With r2SCAN+rVV10, against HSE06's band edges, we obtain for a substitutional Ge impurity at the As site in ScAsS₃ in #62 (remark: relaxed again to a c axis 8% shorter than its try's) a donor depth below E_c of 1.14 eV, an acceptor energy level E_A measured from the top of the valence band of 0.45 eV and a depth of the defect's deepest level from the nearer band edge of 0.45 eV.
With r2SCAN, against HSE06's band edges, we obtain for H at an interstitial site in Be₃SeS₂ in #26 a donor depth below E_c of 2.54 eV, an acceptor energy level E_A measured from the top of the valence band of 1.32 eV, a depth of the defect's deepest level from the nearer band edge of 1.32 eV and a defect formation energy of interstitial hydrogen in the +1 charge state for E_F at the top of the valence band of 1.41 eV.
With r2SCAN+rVV10, against HSE06's band edges, we obtain for a substitutional P impurity at the S site in LiAl₂AsS₂ in #119 a donor depth below E_c of 2.45 eV, an acceptor energy level E_A measured from the top of the valence band of 1.33 eV, a depth of the defect's deepest level from the nearer band edge of 1.33 eV, a peak position of the acceptor luminescence band of 1.01 eV and a classical capture barrier of 0.56 eV.
Calculations on a substitutional Na impurity at the Ca site in Ba₄Sr₄Ca₄H₅F₁₉ in #156 with r2SCAN, against HSE06's band edges yield a donor depth below E_c of 2.25 eV, a depth of the defect's deepest level from the nearer band edge of 2.25 eV and an acceptor energy level E_A measured from the top of the valence band of 2.65 eV.
With r2SCAN+rVV10, against HSE06's band edges, we obtain for a substitutional P impurity at the S site in As₄S₃ in #160 a donor depth below E_c of 2.40 eV, a dopant acceptor level above the VBM of 1.37 eV and a depth of the defect's deepest level from the nearer band edge of 1.25 eV.
Calculations on interstitial H in Li2Ca2Sn2Te5 in P-3m1 with r2SCAN, against HSE06's band edges yield a donor depth below E_c of 0.81 eV, an acceptor energy level E_A measured from the top of the valence band of 0.40 eV, a depth of the defect's deepest level from the nearer band edge of 0.40 eV and an E_f(H_i⁺) at the VBM referenced to H₂(g) of 1.45 eV.
Calculations on a substitutional Na impurity at the Cd site in Cd₂GeSiP₄ in #82 with r2SCAN, against HSE06's band edges yield a donor depth below E_c of 1.75 eV, a depth of the defect's deepest level from the nearer band edge of 0.33 eV and a dopant acceptor level above the VBM of 0.33 eV.
With r2SCAN+rVV10, against HSE06's band edges, we obtain for H at an interstitial site in AlGe₂As in #25 a donor depth below E_c of 0.49 eV, an acceptor energy level E_A measured from the top of the valence band of 0.44 eV, a depth of the defect's deepest level from the nearer band edge of 0.44 eV and a defect formation energy of interstitial hydrogen in the +1 charge state for E_F at the top of the valence band of 1.29 eV.